Relaxed structures from a DFT study of these cases:
- a 2-atom Nb cluster on TiN(111), with a full layer of O in the places of the next N
- a single Nb adatom on TiN(111), with a full layer of O in the places of the next N
- a 3-atom Nb cluster on TiN(111), with a full layer of O in the places of the next N
- a 4-atom Nb cluster on TiN(111), with a full layer of O in the places of the next N
- a 5-atom Nb cluster on TiN(111), with a full layer of O in the places of the next N
- a 6-atom Nb cluster on TiN(111), with a full layer of O in the places of the next N

They can include metastable forms and reference structures, such as a clean host or a free molecule. Learned potentials proposed many of the starting structures, and made any amorphous part.

A slab (N36Nb2O24Ti48, net moment 1.1 μB), relaxed in r2SCAN+rVV10 with the first 48 atoms held:
110
Lattice="10.3475 0 0 -5.1737 8.9612 0 0 0 27.7" pbc="T T F"
O 1.725 0 2
O 6.898 0 2
O -0.862 1.494 2
O 4.311 1.494 2
O 1.725 2.987 2
O 6.898 2.987 2
O -0.862 4.481 2
O 4.311 4.481 2
O -3.449 5.974 2
O 1.725 5.974 2
O -0.862 7.468 2
O 4.311 7.468 2
Ti 3.449 0 2.95
Ti 8.623 0 2.95
Ti 0.862 1.494 2.95
Ti 6.036 1.494 2.95
Ti -1.725 2.987 2.95
Ti 3.449 2.987 2.95
Ti 0.862 4.481 2.95
Ti 6.036 4.481 2.95
Ti -1.725 5.974 2.95
Ti 3.449 5.974 2.95
Ti -4.312 7.468 2.95
Ti 0.862 7.468 2.95
N 0 0 4.17
N 5.174 0 4.17
N 2.587 1.494 4.17
N 7.761 1.494 4.17
N 0 2.987 4.17
N 5.174 2.987 4.17
N -2.587 4.481 4.17
N 2.587 4.481 4.17
N 0 5.974 4.17
N 5.174 5.974 4.17
N -2.587 7.468 4.17
N 2.587 7.468 4.17
Ti 1.725 0 5.389
Ti 6.898 0 5.389
Ti -0.862 1.494 5.389
Ti 4.311 1.494 5.389
Ti 1.725 2.987 5.389
Ti 6.898 2.987 5.389
Ti -0.862 4.481 5.389
Ti 4.311 4.481 5.389
Ti -3.449 5.974 5.389
Ti 1.725 5.974 5.389
Ti -0.862 7.468 5.389
Ti 4.311 7.468 5.389
N 0.854 1.494 6.607
N 6.043 1.494 6.608
N -1.727 2.99 6.619
N 3.45 2.993 6.603
N 0.859 4.485 6.611
N 6.04 4.484 6.612
N -1.724 5.97 6.618
N 3.451 5.979 6.617
N 0.867 7.465 6.612
N 6.032 7.462 6.612
N -1.724 8.956 6.605
N 3.446 8.959 6.618
Ti 0.004 0 7.825
Ti 5.181 0.002 7.812
Ti 2.585 1.494 7.792
Ti 0.006 2.988 7.83
Ti 5.181 2.984 7.812
Ti 2.581 4.483 7.817
Ti -2.592 7.465 7.815
Ti 7.753 1.494 7.855
Ti 7.751 4.488 7.857
Ti 0.004 5.976 7.851
Ti 5.179 5.973 7.854
Ti 2.579 7.462 7.852
N 4.334 1.493 9.016
N 1.698 2.988 9.034
N 4.322 4.496 9.041
N -0.853 7.452 9.041
N -3.474 8.959 9.033
N 9.474 1.494 9.071
N 6.901 2.995 9.079
N -0.863 4.483 9.088
N -3.446 5.983 9.089
N 1.73 5.964 9.086
N 4.311 7.467 9.085
N 1.727 8.956 9.077
Ti 3.44 3.009 10.082
Ti -1.73 8.945 10.087
Ti 0.81 1.491 10.255
Ti 6.082 1.498 10.266
Ti -1.708 3.001 10.332
Ti 0.856 4.51 10.321
Ti 6.049 4.473 10.305
Ti -1.734 5.979 10.309
Ti 3.44 5.963 10.312
Ti 6.027 7.436 10.321
Ti 0.884 7.467 10.295
Ti 3.467 8.947 10.328
O 0.017 0.004 11.26
O 7.771 1.494 11.255
O 0.018 2.983 11.261
O -2.586 4.487 11.271
O -0.001 5.994 11.275
O 5.171 5.957 11.275
O 2.593 7.459 11.267
O 5.168 0.005 11.377
O 2.526 1.486 11.406
O 5.127 2.975 11.372
O 2.634 4.365 11.36
O -2.556 7.591 11.382
Nb 3.614 0.188 12.687
Nb 3.584 2.724 12.749

A slab (N36Nb2O24Ti48, net moment 0.6 μB), relaxed in r2SCAN+rVV10 with the first 48 atoms held:
110
Lattice="10.3475 0 0 -5.1737 8.9612 0 0 0 27.7" pbc="T T F"
O 1.725 0 2
O 6.898 0 2
O -0.862 1.494 2
O 4.311 1.494 2
O 1.725 2.987 2
O 6.898 2.987 2
O -0.862 4.481 2
O 4.311 4.481 2
O -3.449 5.974 2
O 1.725 5.974 2
O -0.862 7.468 2
O 4.311 7.468 2
Ti 3.449 0 2.95
Ti 8.623 0 2.95
Ti 0.862 1.494 2.95
Ti 6.036 1.494 2.95
Ti -1.725 2.987 2.95
Ti 3.449 2.987 2.95
Ti 0.862 4.481 2.95
Ti 6.036 4.481 2.95
Ti -1.725 5.974 2.95
Ti 3.449 5.974 2.95
Ti -4.312 7.468 2.95
Ti 0.862 7.468 2.95
N 0 0 4.17
N 5.174 0 4.17
N 2.587 1.494 4.17
N 7.761 1.494 4.17
N 0 2.987 4.17
N 5.174 2.987 4.17
N -2.587 4.481 4.17
N 2.587 4.481 4.17
N 0 5.974 4.17
N 5.174 5.974 4.17
N -2.587 7.468 4.17
N 2.587 7.468 4.17
Ti 1.725 0 5.389
Ti 6.898 0 5.389
Ti -0.862 1.494 5.389
Ti 4.311 1.494 5.389
Ti 1.725 2.987 5.389
Ti 6.898 2.987 5.389
Ti -0.862 4.481 5.389
Ti 4.311 4.481 5.389
Ti -3.449 5.974 5.389
Ti 1.725 5.974 5.389
Ti -0.862 7.468 5.389
Ti 4.311 7.468 5.389
N 8.621 0.004 6.612
N 0.859 1.49 6.608
N 6.037 1.492 6.61
N -1.725 2.988 6.608
N 3.447 2.984 6.604
N 0.861 4.481 6.61
N 6.033 4.481 6.615
N -1.72 5.975 6.612
N 3.45 5.972 6.616
N -4.312 7.468 6.61
N 0.863 7.468 6.608
N -1.726 8.957 6.608
Ti 2.582 1.485 7.812
Ti 7.763 1.5 7.839
Ti -0.001 2.973 7.821
Ti 5.162 2.983 7.833
Ti -2.585 4.477 7.814
Ti 2.589 4.468 7.833
Ti 0.004 5.98 7.839
Ti 5.179 5.983 7.829
Ti -2.595 7.461 7.822
Ti 2.582 7.468 7.814
Ti -0.012 8.953 7.821
Ti 5.172 8.951 7.822
N 4.321 1.506 9.054
N 9.481 1.494 9.06
N 1.731 3.001 9.054
N 6.905 2.977 9.059
N -0.866 4.48 9.067
N 4.307 4.473 9.058
N -3.445 5.965 9.053
N 1.712 5.975 9.059
N -0.86 7.465 9.06
N 4.302 7.467 9.053
N -3.457 8.948 9.06
N 1.725 8.957 9.067
Ti 3.503 0.03 10.214
Ti 0.862 1.556 10.214
Ti 6.049 4.419 10.223
Ti 3.39 5.955 10.223
Ti 6.026 7.451 10.246
Ti 6.054 1.492 10.322
Ti -1.73 3.01 10.32
Ti 3.438 2.967 10.321
Ti 0.852 4.495 10.322
Ti -1.742 5.993 10.29
Ti 0.885 7.475 10.32
Ti 3.474 8.956 10.29
O 5.185 0 11.247
O 7.762 1.501 11.24
O -0.005 2.997 11.247
O 5.163 2.97 11.247
O 2.578 4.464 11.247
O 7.749 4.495 11.25
O 0.006 5.979 11.24
O 2.605 7.465 11.25
O 2.567 1.46 11.279
O 5.143 5.92 11.339
O -0.013 0.077 11.375
O -2.514 7.495 11.375
Nb -3.787 8.376 12.711
Nb 5.423 6.407 13.232

A slab (N36Nb2O24Ti48, net moment 0.5 μB), relaxed in RPBE with the first 48 atoms held:
110
Lattice="10.3475 0 0 -5.1737 8.9612 0 0 0 27.7" pbc="T T F"
O 1.725 0 2
O 6.898 0 2
O -0.862 1.494 2
O 4.311 1.494 2
O 1.725 2.987 2
O 6.898 2.987 2
O -0.862 4.481 2
O 4.311 4.481 2
O -3.449 5.974 2
O 1.725 5.974 2
O -0.862 7.468 2
O 4.311 7.468 2
Ti 3.449 0 2.95
Ti 8.623 0 2.95
Ti 0.862 1.494 2.95
Ti 6.036 1.494 2.95
Ti -1.725 2.987 2.95
Ti 3.449 2.987 2.95
Ti 0.862 4.481 2.95
Ti 6.036 4.481 2.95
Ti -1.725 5.974 2.95
Ti 3.449 5.974 2.95
Ti -4.312 7.468 2.95
Ti 0.862 7.468 2.95
N 0 0 4.17
N 5.174 0 4.17
N 2.587 1.494 4.17
N 7.761 1.494 4.17
N 0 2.987 4.17
N 5.174 2.987 4.17
N -2.587 4.481 4.17
N 2.587 4.481 4.17
N 0 5.974 4.17
N 5.174 5.974 4.17
N -2.587 7.468 4.17
N 2.587 7.468 4.17
Ti 1.725 0 5.389
Ti 6.898 0 5.389
Ti -0.862 1.494 5.389
Ti 4.311 1.494 5.389
Ti 1.725 2.987 5.389
Ti 6.898 2.987 5.389
Ti -0.862 4.481 5.389
Ti 4.311 4.481 5.389
Ti -3.449 5.974 5.389
Ti 1.725 5.974 5.389
Ti -0.862 7.468 5.389
Ti 4.311 7.468 5.389
N 8.617 -0.001 6.637
N 0.859 1.49 6.643
N 6.031 1.5 6.641
N -1.724 2.99 6.645
N 3.458 2.991 6.648
N 0.872 4.481 6.646
N 6.041 4.482 6.649
N -1.725 5.973 6.645
N 3.456 5.97 6.646
N 0.857 7.466 6.64
N 6.034 7.461 6.644
N -1.73 8.959 6.643
Ti 2.587 1.498 7.86
Ti 7.755 1.489 7.887
Ti 0.002 2.993 7.882
Ti 5.184 2.998 7.918
Ti -2.58 4.48 7.891
Ti 2.598 4.479 7.887
Ti -0.002 5.961 7.885
Ti 5.177 5.961 7.912
Ti -2.588 7.46 7.902
Ti 2.579 7.454 7.862
Ti -0.001 8.958 7.86
Ti 5.165 8.951 7.867
N 6.909 0.032 9.116
N 4.305 1.505 9.149
N 9.479 1.482 9.113
N 1.733 2.978 9.126
N 6.887 2.99 9.145
N -0.867 4.481 9.115
N 1.723 5.968 9.132
N -0.865 7.476 9.124
N 4.313 7.463 9.142
N -3.44 8.937 9.127
N 4.302 4.478 9.162
N 6.899 5.968 9.161
Ti 0.892 1.424 10.302
Ti 8.598 2.959 10.283
Ti 0.845 4.465 10.301
Ti 0.893 7.554 10.282
Ti 3.464 0.02 10.408
Ti 6.04 1.534 10.434
Ti 3.41 2.998 10.412
Ti 5.953 4.485 10.356
Ti -1.712 5.985 10.36
Ti 3.462 6.004 10.364
Ti -4.291 7.44 10.439
Ti 3.457 8.95 10.402
O 5.175 0.032 11.363
O 2.576 1.477 11.373
O 7.762 1.485 11.379
O 5.172 2.995 11.401
O 5.172 5.971 11.405
O 0.019 6.179 11.443
O -2.586 7.481 11.376
O 2.569 7.474 11.391
O 5.171 8.93 11.362
O 0.025 2.789 11.451
O 2.465 4.49 11.627
O -2.09 4.487 11.733
Nb 1.044 5.32 12.924
Nb -0.695 3.713 13.024

A slab (N36Nb2O24Ti48), relaxed in PBEsol with the first 48 atoms held:
110
Lattice="10.3475 0 0 -5.1737 8.9612 0 0 0 27.7" pbc="T T F"
O 1.725 0 2
O 6.898 0 2
O -0.862 1.494 2
O 4.311 1.494 2
O 1.725 2.987 2
O 6.898 2.987 2
O -0.862 4.481 2
O 4.311 4.481 2
O -3.449 5.974 2
O 1.725 5.974 2
O -0.862 7.468 2
O 4.311 7.468 2
Ti 3.449 0 2.95
Ti 8.623 0 2.95
Ti 0.862 1.494 2.95
Ti 6.036 1.494 2.95
Ti -1.725 2.987 2.95
Ti 3.449 2.987 2.95
Ti 0.862 4.481 2.95
Ti 6.036 4.481 2.95
Ti -1.725 5.974 2.95
Ti 3.449 5.974 2.95
Ti -4.312 7.468 2.95
Ti 0.862 7.468 2.95
N 0 0 4.17
N 5.174 0 4.17
N 2.587 1.494 4.17
N 7.761 1.494 4.17
N 0 2.987 4.17
N 5.174 2.987 4.17
N -2.587 4.481 4.17
N 2.587 4.481 4.17
N 0 5.974 4.17
N 5.174 5.974 4.17
N -2.587 7.468 4.17
N 2.587 7.468 4.17
Ti 1.725 0 5.389
Ti 6.898 0 5.389
Ti -0.862 1.494 5.389
Ti 4.311 1.494 5.389
Ti 1.725 2.987 5.389
Ti 6.898 2.987 5.389
Ti -0.862 4.481 5.389
Ti 4.311 4.481 5.389
Ti -3.449 5.974 5.389
Ti 1.725 5.974 5.389
Ti -0.862 7.468 5.389
Ti 4.311 7.468 5.389
N 8.618 0.001 6.591
N 0.858 1.49 6.598
N 6.032 1.501 6.594
N -1.723 2.991 6.601
N 3.459 2.99 6.601
N 0.872 4.48 6.603
N 6.04 4.482 6.604
N -1.725 5.971 6.6
N 3.453 5.97 6.599
N 0.859 7.464 6.592
N 6.033 7.461 6.595
N -1.727 8.955 6.596
Ti 2.592 1.491 7.774
Ti 7.753 1.492 7.814
Ti 0.003 2.989 7.802
Ti 5.185 2.994 7.836
Ti 2.601 4.477 7.81
Ti 7.761 4.477 7.816
Ti 0 5.961 7.809
Ti 5.174 5.964 7.829
Ti -2.592 7.456 7.82
Ti 2.58 7.457 7.787
Ti 5.164 8.949 7.795
Ti 0.002 8.957 7.783
N 6.911 0.037 9.008
N 4.305 1.505 9.036
N 9.478 1.486 9.01
N 1.734 2.975 9.019
N 6.889 2.995 9.044
N -0.87 4.478 9.01
N 1.72 5.967 9.031
N -0.865 7.476 9.014
N 4.313 7.465 9.031
N -3.437 8.933 9.014
N 4.298 4.476 9.05
N 6.899 5.963 9.056
Ti 0.9 1.412 10.162
Ti 8.602 2.951 10.164
Ti 0.838 4.471 10.186
Ti 5.927 4.485 10.212
Ti -1.702 6.002 10.231
Ti 3.462 6.013 10.218
Ti 0.898 7.569 10.151
Ti 3.466 0.019 10.259
Ti 6.048 1.534 10.287
Ti 3.4 3.002 10.287
Ti -4.294 7.44 10.293
Ti 3.459 8.951 10.26
O 5.174 0.032 11.192
O 2.578 1.476 11.201
O 7.763 1.487 11.216
O 5.166 2.991 11.226
O 5.166 5.972 11.234
O -2.59 7.484 11.202
O 2.562 7.467 11.238
O 5.174 8.932 11.192
O 0.042 2.783 11.28
O -0.01 6.199 11.262
O 2.52 4.45 11.437
O -1.993 4.499 11.585
Nb 1.123 5.355 12.633
Nb -0.612 3.74 12.816

A slab (N36Nb2O24Ti48, net moment 2.3 μB), relaxed in RPBE with the first 48 atoms held:
110
Lattice="10.3475 0 0 -5.1737 8.9612 0 0 0 27.7" pbc="T T F"
O 1.725 0 2
O 6.898 0 2
O -0.862 1.494 2
O 4.311 1.494 2
O 1.725 2.987 2
O 6.898 2.987 2
O -0.862 4.481 2
O 4.311 4.481 2
O -3.449 5.974 2
O 1.725 5.974 2
O -0.862 7.468 2
O 4.311 7.468 2
Ti 3.449 0 2.95
Ti 8.623 0 2.95
Ti 0.862 1.494 2.95
Ti 6.036 1.494 2.95
Ti -1.725 2.987 2.95
Ti 3.449 2.987 2.95
Ti 0.862 4.481 2.95
Ti 6.036 4.481 2.95
Ti -1.725 5.974 2.95
Ti 3.449 5.974 2.95
Ti -4.312 7.468 2.95
Ti 0.862 7.468 2.95
N 0 0 4.17
N 5.174 0 4.17
N 2.587 1.494 4.17
N 7.761 1.494 4.17
N 0 2.987 4.17
N 5.174 2.987 4.17
N -2.587 4.481 4.17
N 2.587 4.481 4.17
N 0 5.974 4.17
N 5.174 5.974 4.17
N -2.587 7.468 4.17
N 2.587 7.468 4.17
Ti 1.725 0 5.389
Ti 6.898 0 5.389
Ti -0.862 1.494 5.389
Ti 4.311 1.494 5.389
Ti 1.725 2.987 5.389
Ti 6.898 2.987 5.389
Ti -0.862 4.481 5.389
Ti 4.311 4.481 5.389
Ti -3.449 5.974 5.389
Ti 1.725 5.974 5.389
Ti -0.862 7.468 5.389
Ti 4.311 7.468 5.389
N 8.621 0.004 6.642
N 0.864 1.496 6.646
N 6.037 1.496 6.637
N 3.453 2.987 6.642
N 8.62 2.987 6.637
N 0.864 4.478 6.646
N 6.037 4.479 6.637
N -1.726 5.971 6.642
N 3.451 5.977 6.646
N 0.859 7.468 6.646
N 6.033 7.468 6.646
N -1.723 8.959 6.646
Ti 5.183 0.016 7.882
Ti 10.345 -0.001 7.876
Ti 2.588 1.496 7.877
Ti 7.758 1.5 7.877
Ti -0.017 2.987 7.883
Ti 5.18 2.988 7.877
Ti 2.587 4.479 7.876
Ti 7.758 4.476 7.877
Ti -0.002 5.976 7.874
Ti 5.182 5.96 7.883
Ti -2.585 7.467 7.874
Ti 2.588 7.47 7.877
N 1.725 0 9.139
N -0.853 1.48 9.125
N 4.294 1.493 9.125
N 1.727 2.987 9.139
N 6.899 2.988 9.12
N -0.853 4.495 9.125
N 4.294 4.482 9.125
N -3.442 5.989 9.125
N 1.725 5.974 9.139
N -0.863 7.467 9.139
N 4.311 7.47 9.139
N 1.732 8.946 9.125
Ti 6.017 1.461 10.28
Ti -1.689 2.986 10.286
Ti 6.018 4.511 10.286
Ti 8.609 0.025 10.402
Ti 0.869 1.499 10.406
Ti 3.477 2.987 10.402
Ti 0.871 4.475 10.404
Ti -1.74 5.947 10.403
Ti 3.45 5.983 10.406
Ti 0.853 7.463 10.407
Ti 6.027 7.472 10.404
Ti -1.724 8.951 10.407
O 0.006 0 11.364
O 5.174 0 11.364
O 2.584 1.488 11.363
O 0 2.987 11.365
O 2.584 4.486 11.363
O 0.006 5.975 11.362
O 5.174 5.974 11.365
O -2.59 7.474 11.362
O 2.583 7.462 11.363
O 7.783 1.451 11.532
O 5.125 2.985 11.532
O -2.559 4.53 11.533
Nb 6.9 2.99 12.631
Nb 6.888 2.962 14.918

A slab (N36Nb2O24Ti48, net moment 2.6 μB), relaxed in PBEsol with the first 48 atoms held:
110
Lattice="10.3475 0 0 -5.1737 8.9612 0 0 0 27.7" pbc="T T F"
O 1.725 0 2
O 6.898 0 2
O -0.862 1.494 2
O 4.311 1.494 2
O 1.725 2.987 2
O 6.898 2.987 2
O -0.862 4.481 2
O 4.311 4.481 2
O -3.449 5.974 2
O 1.725 5.974 2
O -0.862 7.468 2
O 4.311 7.468 2
Ti 3.449 0 2.95
Ti 8.623 0 2.95
Ti 0.862 1.494 2.95
Ti 6.036 1.494 2.95
Ti -1.725 2.987 2.95
Ti 3.449 2.987 2.95
Ti 0.862 4.481 2.95
Ti 6.036 4.481 2.95
Ti -1.725 5.974 2.95
Ti 3.449 5.974 2.95
Ti -4.312 7.468 2.95
Ti 0.862 7.468 2.95
N 0 0 4.17
N 5.174 0 4.17
N 2.587 1.494 4.17
N 7.761 1.494 4.17
N 0 2.987 4.17
N 5.174 2.987 4.17
N -2.587 4.481 4.17
N 2.587 4.481 4.17
N 0 5.974 4.17
N 5.174 5.974 4.17
N -2.587 7.468 4.17
N 2.587 7.468 4.17
Ti 1.725 0 5.389
Ti 6.898 0 5.389
Ti -0.862 1.494 5.389
Ti 4.311 1.494 5.389
Ti 1.725 2.987 5.389
Ti 6.898 2.987 5.389
Ti -0.862 4.481 5.389
Ti 4.311 4.481 5.389
Ti -3.449 5.974 5.389
Ti 1.725 5.974 5.389
Ti -0.862 7.468 5.389
Ti 4.311 7.468 5.389
N 8.621 0.003 6.596
N 0.863 1.496 6.599
N 6.038 1.497 6.592
N 3.453 2.987 6.596
N 8.62 2.987 6.592
N 0.863 4.478 6.599
N 6.038 4.478 6.592
N -1.726 5.971 6.596
N 3.451 5.976 6.599
N 0.86 7.469 6.599
N 6.034 7.467 6.599
N -1.722 8.96 6.599
Ti 5.18 0.011 7.801
Ti 2.586 1.496 7.796
Ti 7.759 1.498 7.801
Ti -0.013 2.987 7.801
Ti 5.178 2.987 7.801
Ti 2.586 4.479 7.796
Ti 7.758 4.477 7.801
Ti -0.001 5.976 7.796
Ti 5.18 5.963 7.801
Ti -2.585 7.468 7.796
Ti 2.589 7.468 7.796
Ti 5.172 8.96 7.796
N 1.725 0 9.028
N -0.854 1.48 9.018
N 4.295 1.493 9.018
N 1.726 2.987 9.029
N 6.898 2.987 9.016
N -0.854 4.494 9.018
N 4.295 4.482 9.018
N -3.442 5.989 9.018
N 1.725 5.974 9.028
N -0.863 7.467 9.029
N 4.311 7.469 9.029
N 1.732 8.947 9.018
Ti 6.018 1.462 10.161
Ti -1.689 2.987 10.162
Ti 6.018 4.511 10.162
Ti 8.612 0.019 10.266
Ti 0.866 1.497 10.263
Ti 3.47 2.987 10.266
Ti 0.866 4.477 10.263
Ti -1.735 5.955 10.266
Ti 3.451 5.979 10.263
Ti 0.857 7.466 10.263
Ti 6.031 7.469 10.263
Ti -1.724 8.956 10.263
O 5.174 0 11.196
O 2.582 1.489 11.191
O 0 2.987 11.196
O 2.582 4.486 11.191
O 0.007 5.976 11.191
O 5.174 5.974 11.196
O -2.588 7.474 11.191
O 2.585 7.461 11.191
O -5.167 8.959 11.191
O 7.791 1.441 11.344
O 5.113 2.987 11.344
O -2.556 4.535 11.344
Nb 6.899 2.988 12.409
Nb 6.899 2.984 14.615

A slab (N36Nb3O24Ti48), relaxed in r2SCAN+rVV10 with the first 48 atoms held:
111
Lattice="10.3475 0 0 -5.1737 8.9612 0 0 0 27.7" pbc="T T F"
O 1.725 0 2
O 6.898 0 2
O -0.862 1.494 2
O 4.311 1.494 2
O 1.725 2.987 2
O 6.898 2.987 2
O -0.862 4.481 2
O 4.311 4.481 2
O -3.449 5.974 2
O 1.725 5.974 2
O -0.862 7.468 2
O 4.311 7.468 2
Ti 3.449 0 2.95
Ti 8.623 0 2.95
Ti 0.862 1.494 2.95
Ti 6.036 1.494 2.95
Ti -1.725 2.987 2.95
Ti 3.449 2.987 2.95
Ti 0.862 4.481 2.95
Ti 6.036 4.481 2.95
Ti -1.725 5.974 2.95
Ti 3.449 5.974 2.95
Ti -4.312 7.468 2.95
Ti 0.862 7.468 2.95
N 0 0 4.17
N 5.174 0 4.17
N 2.587 1.494 4.17
N 7.761 1.494 4.17
N 0 2.987 4.17
N 5.174 2.987 4.17
N -2.587 4.481 4.17
N 2.587 4.481 4.17
N 0 5.974 4.17
N 5.174 5.974 4.17
N -2.587 7.468 4.17
N 2.587 7.468 4.17
Ti 1.725 0 5.389
Ti 6.898 0 5.389
Ti -0.862 1.494 5.389
Ti 4.311 1.494 5.389
Ti 1.725 2.987 5.389
Ti 6.898 2.987 5.389
Ti -0.862 4.481 5.389
Ti 4.311 4.481 5.389
Ti -3.449 5.974 5.389
Ti 1.725 5.974 5.389
Ti -0.862 7.468 5.389
Ti 4.311 7.468 5.389
N 8.617 0.008 6.618
N 0.862 1.494 6.612
N 6.034 1.494 6.605
N -1.724 2.988 6.605
N 3.45 2.986 6.605
N 0.872 4.48 6.618
N 6.036 4.481 6.609
N -1.724 5.973 6.605
N 3.45 5.975 6.606
N 0.863 7.467 6.612
N 6.034 7.468 6.605
N -1.73 8.953 6.617
Ti 5.182 0.004 7.804
Ti 2.586 1.503 7.804
Ti 7.749 1.514 7.832
Ti -0.008 2.982 7.805
Ti 5.159 2.962 7.816
Ti -2.558 4.48 7.816
Ti 2.61 4.481 7.832
Ti -0.009 5.979 7.804
Ti 5.159 5.999 7.816
Ti -2.599 7.447 7.831
Ti 2.586 7.458 7.805
Ti -5.165 8.957 7.804
N 6.904 2.977 9.011
N 4.299 4.48 9.011
N -3.443 5.985 9.011
N 6.882 0.017 9.064
N -0.869 1.516 9.065
N 4.293 1.462 9.057
N 1.747 2.981 9.064
N -0.825 4.481 9.057
N 1.747 5.98 9.064
N -0.869 7.446 9.064
N 4.293 7.5 9.058
N -3.465 8.944 9.064
Ti 6.036 4.481 10.039
Ti 8.609 0.025 10.274
Ti 0.862 1.494 10.343
Ti 5.985 1.523 10.293
Ti -1.725 3.046 10.293
Ti 3.5 2.957 10.293
Ti 0.891 4.481 10.274
Ti -1.724 5.916 10.292
Ti 3.501 6.003 10.294
Ti 5.984 7.438 10.294
Ti 0.863 7.468 10.343
Ti -1.739 8.937 10.274
O -0.009 0.039 11.232
O 2.557 1.466 11.232
O 0.039 2.976 11.232
O 0.039 5.986 11.232
O 2.557 7.496 11.232
O -0.01 8.922 11.232
O 7.759 1.497 11.361
O 2.59 4.48 11.361
O -2.588 7.465 11.36
O 4.946 2.593 11.834
O -2.132 4.482 11.833
O 4.945 6.37 11.837
Nb 6.813 3.136 12.453
Nb 4.48 4.481 12.453
Nb 6.813 5.828 12.453

A slab (N36Nb3O24Ti48, net moment 2.5 μB), relaxed in r2SCAN+rVV10 with the first 48 atoms held:
111
Lattice="10.3475 0 0 -5.1737 8.9612 0 0 0 27.7" pbc="T T F"
O 1.725 0 2
O 6.898 0 2
O -0.862 1.494 2
O 4.311 1.494 2
O 1.725 2.987 2
O 6.898 2.987 2
O -0.862 4.481 2
O 4.311 4.481 2
O -3.449 5.974 2
O 1.725 5.974 2
O -0.862 7.468 2
O 4.311 7.468 2
Ti 3.449 0 2.95
Ti 8.623 0 2.95
Ti 0.862 1.494 2.95
Ti 6.036 1.494 2.95
Ti -1.725 2.987 2.95
Ti 3.449 2.987 2.95
Ti 0.862 4.481 2.95
Ti 6.036 4.481 2.95
Ti -1.725 5.974 2.95
Ti 3.449 5.974 2.95
Ti -4.312 7.468 2.95
Ti 0.862 7.468 2.95
N 0 0 4.17
N 5.174 0 4.17
N 2.587 1.494 4.17
N 7.761 1.494 4.17
N 0 2.987 4.17
N 5.174 2.987 4.17
N -2.587 4.481 4.17
N 2.587 4.481 4.17
N 0 5.974 4.17
N 5.174 5.974 4.17
N -2.587 7.468 4.17
N 2.587 7.468 4.17
Ti 1.725 0 5.389
Ti 6.898 0 5.389
Ti -0.862 1.494 5.389
Ti 4.311 1.494 5.389
Ti 1.725 2.987 5.389
Ti 6.898 2.987 5.389
Ti -0.862 4.481 5.389
Ti 4.311 4.481 5.389
Ti -3.449 5.974 5.389
Ti 1.725 5.974 5.389
Ti -0.862 7.468 5.389
Ti 4.311 7.468 5.389
N 8.624 0.002 6.607
N 0.865 1.492 6.61
N 6.031 1.494 6.614
N -1.726 2.989 6.608
N 3.448 2.982 6.618
N 0.862 4.481 6.608
N 6.034 4.481 6.612
N -1.726 5.972 6.608
N 3.448 5.98 6.618
N 0.865 7.47 6.61
N 6.031 7.467 6.613
N -1.723 8.96 6.607
Ti 5.167 0.002 7.848
Ti 2.588 1.48 7.841
Ti 7.755 1.493 7.812
Ti -0.006 2.989 7.819
Ti 5.173 2.995 7.825
Ti 2.581 4.481 7.806
Ti 7.751 4.481 7.825
Ti -0.006 5.973 7.819
Ti 5.173 5.967 7.826
Ti -2.592 7.469 7.812
Ti 2.589 7.482 7.841
Ti 5.167 8.96 7.848
N -0.841 4.481 9.039
N 1.732 0.016 9.055
N -0.861 1.493 9.058
N 4.292 1.49 9.057
N 1.727 2.988 9.063
N 6.894 2.994 9.058
N 4.302 4.481 9.07
N 1.727 5.973 9.063
N 6.894 5.968 9.058
N -0.861 7.469 9.059
N 4.292 7.472 9.057
N 1.732 8.945 9.055
Ti 6.009 1.428 10.188
Ti -1.672 2.972 10.202
Ti -1.672 5.989 10.202
Ti -4.338 7.534 10.188
Ti 8.601 0.027 10.312
Ti 0.87 1.489 10.326
Ti 3.45 2.975 10.292
Ti 0.889 4.481 10.319
Ti 6.035 4.481 10.286
Ti 3.45 5.986 10.292
Ti 0.87 7.473 10.326
Ti -1.746 8.934 10.313
O 2.572 1.478 11.249
O 0.019 2.987 11.234
O 2.587 4.481 11.237
O 0.019 5.974 11.234
O 2.572 7.483 11.249
O -0.007 0.013 11.252
O -0.007 8.949 11.252
O 7.739 1.547 11.374
O 5.102 2.916 11.395
O 5.102 6.045 11.394
O -2.609 7.415 11.374
O -2.366 4.481 11.469
Nb 6.743 3.17 12.533
Nb 6.744 5.792 12.533
Nb 6.429 4.481 14.69
